HSE06 hybrid DFT gives Si on Te's site in Bi3SbTe6 (R-3m) (an ordered alloy, on the 6c site with 3 Bi neighbours at a mean 3.07 Å) a d_min(Si–Te), q = +4 of 2.58 Å, a Si dopant offset from the lattice site at q = +4 of 2.24 Å, a d_min(Si–Te), q = 0 of 2.61 Å, a Si dopant offset from the lattice site at q = 0 of 0.21 Å, a d_min(Si–Bi), q = -2 of 2.80 Å and a Si dopant offset from the lattice site at q = -2 of 0.20 Å.
RPBE//rev-vdW-DF2 predicts that the reaction CH3OH* → CH2OH* + H* on Mo(110) precovered with 2.3 (EtCp) per nm² (1.75 nm² cell) (remark: the reactant is unbound in this method, so this means little) has a reaction barrier measured from the adsorbed reactant of 1.13 eV.
binary-encounter-Bethe (BEB) theory on G0W0 levels//ωB97X-D3(BJ) predicts that gaseous FCO (name: fluoroformyl radical) (remark: not checked against measurements) has a total electron-impact ionization cross section at 100 eV of 4.08 Å², a total electron-impact ionization cross section at 200 eV of 3.67 Å², a total electron-impact ionization cross section at 500 eV of 2.39 Å² and a total electron-impact ionization cross section at 1000 eV of 1.51 Å².
one-shot HSE06 on r2SCAN+rVV10 orbitals and geometries predicts that a free-standing 6-cation-layer film of hexagonal P-3m1 La2O3 with (01-11) faces (1 O removed per face with 2 Cl added for each, per 55 Å² cell, 2×1 periodicity, orientation indexed to a = 3.9 Å, b = 3.9 Å, c = 6.1 Å) (remark: not checked against measurements; the k-mesh can miss a band edge) has an electron affinity (EA) based on the bulk conduction band edge, averaged over the top and bottom surfaces of 2.62 eV.
PBEsol ΔSCF on HSE06 geometries predicts that an O atom (bonded to 3 Hf at 2.01 to 2.04 Å; 2.2 Å from the defect's centre; 1.3 Å into the amorphous HfO2 from the SiO2/HfO2 interface nearest the channel's upper face) at an O vacancy (charge 0; 0.6 Å into the amorphous SiO2 from the SiO2/HfO2 interface nearest the channel's upper face) in a stack of Si(110)/SiO2/HfO2 stack (remark: atoms' shifts narrowly missed their lab check; one small model of the interface; includes this model's interface dipole) has an O 1s core-level shift relative to the mean binding energy inside the defect-free amorphous SiO2 on the channel's upper face of -1.29 eV, an initial-state (ground-state) contribution to the O 1s CLS vs. the mean line in defect-free amorphous SiO2 on the upper face of the channel of -0.19 eV and a relaxation (final-state) component of the O 1s BE shift with respect to the mean line in the undefected amorphous SiO2 on the channel's upper face of -1.10 eV.
RPBE on r2SCAN geometries predicts that a recoil event initiated on the nitrogen sublattice of BN (F-43m) (E_recoil = 56.3 eV, single run, T = 0 K, N = 184 atoms, CN = 4 (B), PKA direction [0.32 -0.48 1], 26° off the PKA→B bond vector, impact parameter b = 0.6 Å to N 4.4 Å ahead) (remark: not checked against measurements) has a trajectory's peak potential energy above that of the defect-free crystal of 45.07 eV.
ωB97M-V//ωB97X-D3(BJ) gives the gas-phase reaction MoCp2 + C6H5OH → MoH(OC6H5)Cp2 (second reactant: a molecular model of a phenolic hydroxyl; surface modeled: an oxidised carbon mask, or a resist) (remark: not checked against measurements) a TS enthalpy relative to isolated reactants (triplet surface, T = 298 K) of 92.9 kJ mol⁻¹.
PBE0-D4//rev-vdW-DF2 predicts that solid Cr(C5H7O3)3 (C5H7O3 has SMILES COC(=O)C=C(C)[O-]) (molecular solid in P-1, primitive cell of 2 formula units, assumed to pack like the corresponding aluminum compound) (remark: the same calculation in rev-vdW-DF2 missed its lab check on differences between like compounds) has a static-lattice sublimation energy of 131.3 kJ mol⁻¹, a latent heat of sublimation at 298 K of 126.3 kJ mol⁻¹ and a D4 London dispersion contribution to the sublimation energy (no vibrations) of 133.0 kJ mol⁻¹.